r2SCAN+rVV10 run on atomic H adsorbed on α-cristobalite SiO2(101) with 4.9 F per nm², adsorbate surface density 0.61 × 10¹⁸ m⁻² (remark: not checked against measurements) finished: adsorption energy E_ads (negative = exothermic) = -0.08 eV, ΔE_ads relative to ½ H2(g) = 2.25 eV